DFT results

Al at the Σ7 (21-30)[0001] symmetric tilt grain boundary in hcp Ru, one solute atom per 0.61 nm² by PBEsol (remark: the same calculation in r2SCAN missed its lab check) => impurity segregation energy from substitutional solution in bulk ruthenium, energetically most favourable site (negative if bound) -0.84 eV